pristine NiAl (110) facet, F atom (bonded to Mo, and to Al of the surface; F-Mo 2.08 Å, F-surface Al 1.82 Å; one of 2 alike) of intact adsorbed MoF6, coverage 1.08 per nm²; PBEsol ΔSCF on r2SCAN+rVV10 geometries (remark: not checked against measurements; partly dissociated, with a bond stretched by over 18%); F 1s BE shift (after adding the work function of the surface without adsorbates, reference: F attached to Mo in MoF₆ vapor) -3.30 eV
bare Al(111), F atom (in CF; bonded to C) of reacted CF2 (split into CF (on Al) and F (on Al)), coverage 0.91 per nm²; r2SCAN ΔSCF on r2SCAN+rVV10 geometries (remark: not checked against measurements; other products may be lower); F 1s BE shift (after adding the work function of the surface without adsorbates, reference: F attached to C in CF₂ vapor) -6.34 eV; initial-state part of BE(F 1s) + Φ(adsorbate-free surface) − BE(1s of C-bonded F in CF₂ gas) -2.54 eV; electronic relaxation part of the work-function-corrected fluorine 1s XPS shift vs. F attached to C in CF₂ vapour (Φ of the adsorbate-free surface added) -3.80 eV
(101)-oriented α-cristobalite SiO₂ with a single-silanol surface concentration of 4.9 × 10¹⁴ cm⁻², F atom (in F4P; bonded to P; F-P 1.60 Å; one of 2 alike) of reacted PF5 (split into F4HOP (with OH from the slab, with no bond to the surface) and F (on Si)), coverage 0.61 per nm²; r2SCAN ΔSCF on r2SCAN+rVV10 geometries (remark: not checked against measurements; other products may be lower); F 1s core-level shift vs. the mean of the non-equivalent P-bonded F sites in gaseous PF₅ -2.22 eV; initial-state part of the F 1s shift (relative to F bonded to P in gaseous PF5, the mean over its unlike such atoms) -1.48 eV; final-state (screening) part of the F 1s shift (relative to F bonded to P in gaseous PF5, the mean over its unlike such atoms) -0.74 eV
bare CoSi2(111), ending in a Si-Co-Si trilayer, F atom (in F5W; bonded to W; one of 3 alike) of reacted WF6 (split into F5W (on Co and Si) and F (on Si)), coverage 0.91 per nm²; r2SCAN ΔSCF on r2SCAN+rVV10 geometries (remark: not checked against measurements; other products may be lower); F 1s BE shift (after adding the work function of the surface without adsorbates, reference: F attached to W in WF₆ vapor) -3.23 eV; initial-state part of BE(F 1s) + Φ(adsorbate-free surface) − BE(1s of W-bonded F in WF₆ gas) -0.45 eV; electronic relaxation part of the work-function-corrected fluorine 1s XPS shift vs. F attached to W in WF₆ vapour (Φ of the adsorbate-free surface added) -2.78 eV
distorted cubic TaN(100) without adsorbates, F atom (in F6Mo; bonded to Mo; one of 2 alike) of reacted MoF6 (split into F5Mo (on N and Ta) and F (on Ta)), coverage 0.65 per nm²; RPBE ΔSCF on r2SCAN+rVV10 geometries (remark: not checked against measurements; the thin slab distorts; the surface is metastable, as it has a lower form; the slab is probably too thin, so it may be 0.4 eV off; other products may be lower); F 1s BE shift (after adding the work function of the surface without adsorbates, reference: F attached to Mo in MoF₆ vapor) -6.20 eV
pristine monoclinic ZrO₂(1̄11), F atom (bonded to Zr of the surface) of reacted XeF2 (split into Xe (on Zr) and 2 × F (on Zr)), coverage 0.75 per nm²; PBEsol ΔSCF on r2SCAN+rVV10 geometries (remark: not checked against measurements; other products may be lower); F 1s CLS vs. Xe-bonded F in gas-phase XeF₂ -2.69 eV
hydroxylated m-HfO₂(1̄11) slab with 2.3 singly coordinated and 2.3 bridge-bonded OH groups per nm² of surface, F atom (bonded to C; F-C 1.31 Å) of intact adsorbed hexafluorobutadiene, coverage 0.76 per nm²; r2SCAN ΔSCF on r2SCAN+rVV10 geometries (remark: not checked against measurements; a bond of the surface opens); F 1s binding energy shift vs. C-bonded F in gaseous C₄F₆ (F–C bond length 1.31 Å) -1.48 eV; initial-state part of the F 1s shift (relative to F bonded to C in gaseous C4F6, 1.31 Å from its heavy neighbour) -0.51 eV; final-state (screening) part of the F 1s shift (relative to F bonded to C in gaseous C4F6, 1.31 Å from its heavy neighbour) -0.97 eV
half-monolayer (2×1) phase of O in triply coordinated sites on Mo(110), F atom (bonded to Si; F-Si 1.57 Å; one of 2 alike) of intact adsorbed SiF4, coverage 0.89 per nm²; PBEsol ΔSCF on r2SCAN+rVV10 geometries (remark: not checked against measurements; partly dissociated, with a bond stretched by over 18%; at best metastable, as a reacted form is lower); F 1s BE shift (after adding the work function of the surface without adsorbates, reference: F attached to Si in SiF₄ vapor) -3.26 eV
MgO, H–F defect pair (Hᵢ–F_O), charge 0, atom: F with 3 Mg at 1.89 Å, part of the defect; PBEsol ΔSCF on r2SCAN geometries (remark: such values missed their lab check, which had only other elements); F 1s core-level binding energy shift relative to substitutional F on the O site in charge state +1 -1.88 eV
pristine RuAl (110) facet, F atom (bonded to W, and to Al of the surface; F-W 2.18 Å, F-surface Al 1.86 Å; one of 2 alike) of intact adsorbed WF6, coverage 1.00 per nm²; PBEsol ΔSCF on r2SCAN+rVV10 geometries (remark: not checked against measurements; partly dissociated, with a bond stretched by over 18%; at best metastable, as a reacted form is lower); F 1s BE shift (after adding the work function of the surface without adsorbates, reference: F attached to W in WF₆ vapor) -3.94 eV
bare Pnma-NiSi(010) (shortest cell edge along b), F atom (in C2F3O; bonded to C; one of 3 alike) of reacted CF3COOH (split into OH (on Si) and C2F3O (on Ni and Si)), coverage 0.89 per nm²; RPBE ΔSCF on r2SCAN+rVV10 geometries (remark: not checked against measurements; the thin slab distorts; the surface is metastable, as it has a lower form; other products may be lower); F 1s BE shift (after adding the work function of the surface without adsorbates, reference: F attached to C in CF₃COOH vapor) -3.12 eV
clean (100) surface of silicon with p(2×2) ordering of buckled dimers, F atom (in FS; bonded to S) of reacted SF4 (split into FS (on Si) and 3 × F (on Si)), coverage 0.85 per nm²; HSE06 ΔSCF on r2SCAN+rVV10 geometries (remark: not checked against measurements; other products may be lower; less sure, as electrons probably drifted into a level that the hole pulls down); F 1s core-level shift vs. the mean of the non-equivalent S-bonded F sites in gaseous SF₄ -4.05 eV